With r2SCAN, we obtain for Ca2O18Ru7 [P-1] a stiffness coefficient c24 of -30.0 GPa, a stiffness coefficient c25 of 3.7 GPa, a stiffness coefficient c26 of -30.5 GPa, a stiffness coefficient c34 of -9.1 GPa, a stiffness coefficient c35 of -26.7 GPa and a stiffness coefficient c36 of 6.7 GPa.
Calculations on HfNi2P2Y [P63/mmc] with r2SCAN yield an imaginary part of the dielectric constant due to interband transitions at 3 eV of 9.6 and an imaginary part of the dielectric constant due to interband transitions at 5 eV of 11.
Calculations on Bi2O21S6 [P-1] with r²SCAN shifted to the HSE06 gap + spin-orbit coupling yield a n(589 nm) at 48° from the a axis of 1.77, a refractive index n for 589 nm light polarised at 41° to the c axis of 1.78 and an index of refraction at 589 nm for polarization perpendicular to the ac-plane of 1.81.
With r2SCAN, we obtain for Hf5IrZn4 [P4/mmm] a mean Hf Bader volume of 15.6 Å^3, a mean Ir Bader volume of 23.6 Å^3 and a mean Zn Bader volume of 18.5 Å^3.
Calculations on AgFe4Ta [F-43m] with r2SCAN yield a μ_0M_s of 1.24 T and a spin polarisation at the Fermi level of -60 %.
Calculations on GaMoNi6 [P4/mmm] with r2SCAN yield a n(Ga 4p) per atom summed over filled states of 2.6 and a mean energy of the filled gallium 4p states measured from the Fermi level of -4.52 eV.
With r²SCAN+U, we obtain for monoclinic purple tungsten oxide a n(W 5d) per atom summed over filled states of 3.1, a mean energy of the filled tungsten 5d states measured from the Fermi level of -6.23 eV, a n(O 2p) per atom summed over filled states of 4.8 and a mean energy of the filled oxygen 2p states measured from the Fermi level of -5.32 eV.
Calculations on G-phase Al16Co7Hf6 with r²SCAN + spin-orbit coupling yield a spin magnetization μ₀M of 0.18 T.
Calculations on As5Co5V4 [I-4] with r2SCAN yield a modulus of elasticity in shear of 86.7 GPa, an E of 223 GPa, a Poisson's ratio of 0.29, a mass per unit volume of 7.24 g/cc, a bulk modulus of 176 GPa and a universal anisotropy index A^U of 0.07.
With r²SCAN+rVV10, we obtain for AsP [P21/m] a density of states at the Fermi energy of 0.059 per eV per atom.
Calculations on AlMg4Sc5 [P4/mmm] with r2SCAN yield a magnetic moment of 0.04 μ_B/atom.
With r2SCAN, we obtain for Hf2InZn2 [P4/mbm] a n(Hf 5d) per atom summed over filled states of 3.3, a mean energy of the filled hafnium 5d states measured from the Fermi level of -2.13 eV, a n(Zn 3d) per atom summed over filled states of 9.9, a mean energy of the filled zinc 3d states measured from the Fermi level of -7.76 eV, a n(In 5s) per atom summed over filled states of 1.2 and a mean energy of the filled indium 5s states measured from the Fermi level of -6.88 eV.
With r2SCAN, we obtain for CdF5Sc [C2/c] an E above hull of 49 meV atom⁻¹, an atomization energy per atom of 4.81 eV per atom and a mass per unit volume of 3.97 g/cc.
Calculations on CdSnBi2 [Fm-3m] with r²SCAN+rVV10 yield a n(Cd 4d) per atom summed over filled states of 10, a mean energy of the filled cadmium 4d states measured from the Fermi level of -9.18 eV, a n(Sn 5s) per atom summed over filled states of 1.8, a mean energy of the filled tin 5s states measured from the Fermi level of -6.44 eV, a n(Sn 5p) per atom summed over filled states of 2.3 and a n(Bi 6s) per atom summed over filled states of 1.9.
With r2SCAN, we obtain for In4La3Mg2 [C2/m] a ratio of absorption cross-section to particle volume for a small sphere suspended in water at wavelengths of 400 to 700 nm of 17 μm²/μm³ and a ratio of absorption cross-section to particle volume for a small sphere suspended in water at wavelengths of 700 to 1350 nm of 5.2 μm²/μm³.
Calculations on Heusler alloy GeRu2Ti with r2SCAN yield a mean Ru Bader volume of 16.6 Å^3, a mean Ti Bader volume of 8.7 Å^3 and a mean Ge Bader volume of 13.1 Å^3.